formula	symmetry	theory	result
AuZn₂TlTe₄	I4̄2m, No. 121	r²SCAN	magnetic moment 0.00 Bohr magnetons per atom
TiHfRa₂O₆	Fm3̄m, No. 225	HSE	calculated direct band gap 3.97 eV; mass density 9.21 g/cc; decomposition energy (negative if stable) 20 meV atom⁻¹